Computed values

the reaction Ta(NH2)Cl3* → Ta(NH2)Cl2* + Cl* on N-terminated ε-TaN(10-11) by r²SCAN+rVV10//rev-vdW-DF2 (remark: this method puts whole depositions too far uphill) => reaction energy (each species adsorbed separately) -0.69 eV
the reaction Rh(C2H4)2(Cp)* → Rh(cyclo[CCHCHCHCH])(C2H4)2* + H* on Rh(211) by rev-vdW-DF2 (remark: this method puts whole depositions too far uphill) => reaction energy (each species adsorbed separately) -1.42 eV
the reaction IrCl(CO)3* + AlH2* → Ir(CO)3* + AlH2Cl* on Al/Ir-terminated IrAl(110) by RPBE//rev-vdW-DF2 (remark: this method puts whole depositions too far uphill; a bond is so stretched that an adsorbate may be little more than its pieces) => reaction energy (each species adsorbed separately) -1.83 eV
cleavage of adsorbed SiBrCl₃ into adsorbed SiBrCl₂ and one Cl adatom on the Si-terminated (021) face of TiSi₂ in the C49 structure (lattice constants ordered a < c < b) by rev-vdW-DF2 (remark: not checked against measurements) => reaction energy (each species adsorbed separately) -1.23 eV
H-covered Ge(001)-2×1, with its top layer of Si, reaction H* + H* → H2(g) (recombinative desorption; both atoms leave one Si atom) with both atoms from the first of two neighbouring top atoms that aren't dimerised (SiH-H and SiH-H), lateral cell area of 2.56 nm² by RPBE//r²SCAN+rVV10 (remark: not checked against measurements) => reaction energy (to the separated products) 1.34 eV, reaction energy (to the adsorbed products, before desorption) 1.41 eV, desorption energy of the gaseous product -0.07 eV
the reaction cyclo[C(CH(CH3)2)CH2CH2C(CH3)CHCH]* → cyclo[C(CH(CH3)2)CHCH2C(CH3)CHCH]* + H* on Ru(10-11) by r²SCAN+rVV10//rev-vdW-DF2 (remark: not checked against measurements) => reaction energy (each species adsorbed separately) -0.75 eV
step in which adsorbed AlH₃I and adsorbed TiI₃ react to give adsorbed TiHI₃ and adsorbed AlH₂I on Al-terminated Al₃Ti(110) by optB88-vdW//rev-vdW-DF2 (remark: this method puts whole depositions too far uphill) => reaction energy (each species adsorbed separately) -0.40 eV
Cu2O(100) with 5.6 bridging OH per nm² (a model of copper's native oxide), reaction C5H7O2* + H* → Hacac at a full inhibitor layer of acetylacetone (enol) (bound by Hacac + OH* → C5H7O2* + H2O; 2.8 per nm²), 1.43 nm² cell by r²SCAN+rVV10 (remark: this method missed its lab check on layers' densities and losses) => reaction energy (to the adsorbed products) 1.74 eV, reaction energy (to the separated products) 3.04 eV, desorption energy of the gaseous product 1.30 eV
CH₂CO* dissociation to CH₂* + CO* on CoSi₂(111)-Si by optB88-vdW//rev-vdW-DF2 (remark: not checked against measurements) => reaction energy (each species adsorbed separately) -0.15 eV
Mo(110) whose terrace holds 3.6 I atoms per nm², etch step *MoI + *I → MoI2(g) (the Mo is an adatom, and takes I from the terrace), A = 1.12 nm² per surface cell by RPBE//r²SCAN+rVV10 (remark: not checked against measurements) => reaction energy (to the adsorbed product in its lowest form found) -0.23 eV
cleavage of hydrogen from surface-bound CH₃CH₂CH₂CH₂, with CH₃CH₂CH₂CH and H both staying adsorbed, on RuAl(100) terminated by aluminum by RPBE//rev-vdW-DF2 (remark: not checked against measurements) => reaction energy (each species adsorbed separately) 0.75 eV
decomposition of adsorbed CHCHC to adsorbed CHC and adsorbed CH on Al/Sc-terminated Al₃Sc(111) by r²SCAN+rVV10//rev-vdW-DF2 (remark: not checked against measurements) => reaction energy (each species adsorbed separately) 0.40 eV
(100)-oriented TiC with a clean surface, etch step HBr(g) → Br (on 1 Ti) + H (on 1 C) (HBr breaking its H-Br bond), A = 1.21 nm² per surface cell by RPBE//r²SCAN+rVV10 (remark: not checked against measurements) => reaction energy (from the separated reactants to the product) -0.74 eV
C₂H₅* → CH₃CH* + H* step on the Si-terminated IrSi(011) slab (axes b < a < c) by r²SCAN+rVV10//rev-vdW-DF2 (remark: not checked against measurements) => reaction energy (each species adsorbed separately) 0.34 eV
surface reaction CHCHCHCHCC(ads) + O(ads) → CCHCHCHCC(ads) + OH(ads) on Cu(111) by r²SCAN+rVV10//rev-vdW-DF2 (remark: not checked against measurements) => reaction energy (each species adsorbed separately) -0.42 eV
methylated amorphous SiO₂ with 2.8 Si-CH₃/nm² and 1.4 OH/nm² (model of SiOCH), reaction RuCpEt(CO)2 → Ru(C5H5)Et(CO)* + CO (RuCpEt(CO)2 = dicarbonyl(cyclopentadienyl)(ethyl)ruthenium), slab cell with a surface area of 1.45 nm² by rev-vdW-DF2//r²SCAN+rVV10 (remark: not checked against measurements; one patch of a glass that a learned potential made; the slab may have a lower form) => reaction energy (from the separated reactants to the adsorbed products) 1.34 eV, reaction energy (from the separated reactants to the separated products) 1.60 eV, desorption energy of the gaseous product 0.27 eV
elementary step TiI* → Ti* + I* on the Al-terminated (110) surface of γ-phase TiAl by rev-vdW-DF2 (remark: this method puts whole depositions too far uphill) => reaction energy (each species adsorbed separately) 0.83 eV
amorphous Si3N4 with 4.3 NH2 and 4.3 NH per nm², reaction [C6H5S]* + Ru(tmm)(CO)3 → [C6H5S]Ru(tmm)(CO)2* + CO (Ru(tmm)(CO)3 = tricarbonyl(trimethylenemethane)ruthenium) at a full inhibitor layer of benzenethiol (bound by PhSH + NH2* → C6H5S* + NH3; 3.4 per nm²), less one molecule per cell,, 1.16 nm² cell by optB88-vdW//r²SCAN+rVV10 (remark: not checked against measurements; its edge-sharing tetrahedra may be unusually reactive; one patch of a glass that a learned potential made; the slab has a lower form) => reaction energy (from the separated reactants to the adsorbed products) 1.38 eV, reaction energy (from the separated reactants to the separated products) 1.40 eV
acac* + CH₃CH₂OH* → Hacac* + CH₃CH₂O* on Ni(111), Hacac: acetylacetone (enol), acac: acetylacetonate by rev-vdW-DF2 (remark: not checked against measurements) => reaction energy (each species adsorbed separately) -0.17 eV
amorphous TiO2 with 4.1 OH per nm², reaction [C5H5N]H* + Hf(NMe2)4 → [C5H5N]Hf(NMe2)3* + HNMe2 (Hf(NMe2)4 = tetrakis(dimethylamido)hafnium) at a full inhibitor layer of pyridine (bound by pyridine + H* → C5H6N*; 1.4 per nm²), 1.46 nm² cell by optB88-vdW//r²SCAN+rVV10 (remark: not checked against measurements; one patch of a glass that a learned potential made; the reference layer relaxed to a lower form) => reaction energy (from the separated reactants to the adsorbed products) -1.93 eV, reaction energy (from the separated reactants to the separated products) -1.46 eV
the reaction SiH3SiHSiH3* → SiH3SiH* + SiH3* on Mo/Si-terminated tetragonal MoSi2(110) by rev-vdW-DF2 (remark: not checked against measurements; an adsorbate has partly split) => reaction energy (each species adsorbed separately) 0.05 eV
SiFI₃(a) → SiI₃(a) + F(a) on the (110) face of CsCl-prototype RuSi terminated by both Ru and Si by RPBE//rev-vdW-DF2 (remark: not checked against measurements) => reaction energy (each species adsorbed separately) -0.94 eV
elementary step CH₃CH₂CH₂CH* + * → CH₃CH₂CH₂C* + H* on W(110) by r²SCAN+rVV10//rev-vdW-DF2 (remark: not checked against measurements) => reaction energy (each species adsorbed separately) -0.97 eV
TiN(100) surface without adsorbates, reaction SiMe3(NMe2) → SiMe3* + NMe2* (dissociative adsorption), lateral cell area of 1.16 nm² by rev-vdW-DF2//r²SCAN+rVV10 (remark: not checked against measurements) => reaction energy (from the separated reactants to the product) -0.25 eV, reaction energy (from the separated reactants to the product, at the best site found) -0.65 eV
cleavage of hydrogen from surface-bound CH₂CHC, with CHCHC and H both staying adsorbed, on Al₃Ta(110) terminated by aluminum by RPBE//rev-vdW-DF2 (remark: not checked against measurements) => reaction energy (each species adsorbed separately) 0.29 eV
dimer-reconstructed Si(100)-(2×1) surface with each dimer atom capped by one F, etch step (*Si)SiF3 + *Si-F → *Si + *Si + SiF4(g) (SiF4 leaving, with a neighbour's F; once the site has reacted with 2 F2), A = 1.18 nm² per surface cell by RPBE//r²SCAN+rVV10 (remark: r2SCAN+rVV10 missed its lab check on desorption) => reaction energy (to the separated products) -0.42 eV, desorption energy of the gaseous product -0.27 eV
the reaction CH3CCHC(CH3)O* → CH3CCHCCH3* + O* on Al/Ni-terminated NiAl(110) by rev-vdW-DF2 (remark: not checked against measurements) => reaction energy (each species adsorbed separately) -0.31 eV
a-HfO₂ slab with 6.7 surface OH per nm², reaction Hhfac → hfac* + H* (by O-H scission; Hhfac = hexafluoroacetylacetone (enol)), slab cell with a surface area of 1.19 nm² by rev-vdW-DF2//r²SCAN+rVV10 (remark: not checked against measurements; one patch of a glass that a learned potential made) => reaction energy (from the separated reactants to the adsorbed products) -1.44 eV
reaction Al(CH3CH(CH2)CH3)(hfac)* → Al(CH3CH(CH2)CH3)* + hfac* on Al-terminated θ-CuAl2(001), hfac: hexafluoroacetylacetonate by RPBE//rev-vdW-DF2 (remark: this method puts whole depositions too far uphill; the surface itself rearranges) => reaction energy (each species adsorbed separately) 0.38 eV
reaction Co(iPr-amd)2* + O* → Co(CH3CH(CH2)NC(CH3)NCH(CH3)CH3)(iPr-amd)* + OH* on Co(0001), iPr-amd: N,N'-diisopropylacetamidinate by RPBE//rev-vdW-DF2 (remark: this method puts whole depositions too far uphill) => reaction energy (each species adsorbed separately) 0.47 eV
OSG network (SiCOH) of composition Si₂₇C₁₈O₄₅H₅₄ with 1.5 silicon atoms per CH3 group, reaction Si-CH3 + HF → Si-F + CH4 of one molecule with one Si-CH3 bond, lowest of all such bonds tested by rev-vdW-DF2 on r²SCAN+rVV10 geometries (remark: the same calculation in r2SCAN+rVV10 missed its lab check on reaction energies; the glass is a bond-switching model) => reaction energy (from the free gas and the empty glass, with the by-product removed to the gas, negative if favourable) -1.59 eV
hydroxylated m-ZrO₂(1̄11) surface (4.5 bridging OH/nm²), reaction butanal → C4H8O* (in which its C bonds to the surface's O), slab cell with a surface area of 1.33 nm² by ωB97M-V//r²SCAN+rVV10 (remark: not checked against measurements) => reaction energy (from the separated reactants to the adsorbed products) -1.45 eV